DFT results

formula  case  method  remark  result
α-cristobalite SiO2(101) with 4.9 Cl per nm²  reaction Cl* + RuO4 → RuO4Cl* (bound by one of its O in the place of that Cl), 1.63 nm² cell  r2SCAN+rVV10  -  Ru–Cl separation at the saddle point for the bond that forms 2.76 angstrom; O–Si separation at the saddle point for the bond that forms 1.91 angstrom; Cl–Si separation at the saddle point for the bond that breaks 2.22 angstrom; lower limit of the transition-state imaginary frequency 59 cm⁻¹; ZPE correction to E_TS (reference: separated reactants) 0.01 eV
wurtzite CoO(0001) with 5.7 bridging OH per nm² (a model of cobalt's native oxide) versus amorphous SiO2 with 4.1 OH per nm²  initial uptake of bis(cyclopentadienyl)dimethylhafnium with no inhibitor, precursor at 10 Pa  transition-state theory on HSE06-D3(BJ)//r2SCAN+rVV10 (no better than guessing on published processes)  r2SCAN+rVV10 missed its lab check on sticking probabilities; first steps on ideal surfaces, not a film's selectivity; one patch of a glass that a learned potential made; the slab has a lower form; this approach missed its lab check on selectivity; uptake on oxidised Co is rough  log10(rate on oxidised Co / rate on SiO2) at 150 °C -3.4; log10(rate on oxidised Co / rate on SiO2) at 250 °C -3.9; log10(rate on oxidised Co / rate on SiO2) at 350 °C -4.2
amorphous HfO2 with 6.7 OH per nm²  (dimethylamino)dimethyl(octyl)silane adsorbed, 2.39 nm² cell, gas at 10 Pa  transition-state theory on r2SCAN+rVV10  not checked against measurements; includes a rearrangement of the surface; one patch of a glass that a learned potential made  log₁₀ of the equilibrium fractional surface coverage of the undissociated molecule at 250 °C, reactions excluded -0.2
native cobalt oxide, modelled as wurtzite CoO(0001) with 5.7 bridging OH/nm²  (1,3-cyclohexadiene)(p-cymene)ruthenium adsorbed, 1.40 nm² cell  transition-state theory on optB88-vdW//r2SCAN+rVV10  not checked against measurements; this method nearly closes the oxide's gap  Arrhenius activation energy E_a,des for desorption of the intact molecule, T = 250 °C 1.22 eV; log10 of the rate coefficient for molecular desorption in s⁻¹ at 150 °C 4.2; log10 of the rate coefficient for molecular desorption in s⁻¹ at 250 °C 7.0; log10 of the rate coefficient for molecular desorption in s⁻¹ at 350 °C 8.9; log10 of the rate coefficient for molecular desorption in s⁻¹ at 450 °C 10.2